{"compound": "Sr4Sn3O10", "space_group": "I4/mmm", "system": "+0.8% biaxial strain in the (100) plane", "method": "HSE06 hybrid DFT", "calculated band gap [eV]": 3.41}
{"compound": "Ti3AlC2", "space_group": "P63/mmc", "system": "+1.5% shear strain between [1-100] and [0001]", "method": "HSE03", "calculated band gap [eV]": 0.00, "measured": "unstrained Ti3AlC2 (MAX phase, P63/mmc): band gap 0 eV (a metal, no gap)"}